First-principles data

* triply charged cation [Ga(C₆H₁₉N₄)(OH)(H₂O)₂]³⁺ in water, octahedral, singlet, ligand bound by 3 amine N, protonated at amine N; ligand, in any protonation state: triethylenetetramine: ωB97M-V/SMD//B3LYP-D4 with no outer waters minimum Wiberg bond index between Ga and the ligand's amino N 0.40, largest Ga–N(amine) Wiberg bond index of the ligand 0.43, Wiberg bond index (WBI) between Ga and the hydroxo ligand 0.61, smallest Ga–O(water) Wiberg bond index (WBI) 0.33, max Wiberg BO for Ga–aqua bonds 0.34